First-principles data

ωB97M-V//ωB97X-D3(BJ) predicts that the gas-phase dissociation RhOI⁺ → RhI⁺ + O (remark: not checked against measurements; unsure, as CCSD(T) disagrees; includes a large, rough spin-orbit shift; a ground state's spin is unsure) has a dissociation energy D_0 of 2.56 eV.

ωB97M-V//ωB97X-D3(BJ) gives the gas-phase dissociation InMe2Cl⁻ → InMeCl⁻ + CH3 (remark: not checked against measurements) a dissociation energy D_0 of 1.41 eV.

ωB97M-V//ωB97X-D3(BJ) gives the gas-phase dissociation Al(NMe2)2⁺ → Al(NMe2)⁺ + NMe2 (remark: not checked against measurements; unsure, as CCSD(T) disagrees) a dissociation energy D_0 of 3.36 eV.

ωB97M-V//ωB97X-D3(BJ) predicts that the gas-phase dissociation RhCp(CO)(py)⁻ → RhCp(py)⁻ (rearranged) + CO (py: pyridine) (remark: not checked against measurements) has a dissociation energy D_0 of 1.11 eV.

ωB97M-V//ωB97X-D3(BJ) gives HfClBr⁻(g) → HfCl⁻(g) + Br(g) (remark: not checked against measurements) a dissociation energy D_0 of 5.46 eV.

ωB97M-V//ωB97X-D3(BJ) predicts that the gas-phase dissociation ZnMe(nBu)⁺ → Zn(nBu)⁺ + CH3 (remark: not checked against measurements) has a dissociation energy D_0 of 1.58 eV.

ωB97M-V//ωB97X-D3(BJ) gives the gas-phase dissociation ZnMe(NCO)⁺ → ZnMe⁺ + NCO (remark: not checked against measurements) a dissociation energy D_0 of 1.63 eV.

ωB97M-V//ωB97X-D3(BJ) predicts that the gas-phase dissociation ZnMe(StBu)⁻ → Zn(StBu) + CH3⁻ (remark: not checked against measurements) has a dissociation energy D_0 of 3.10 eV.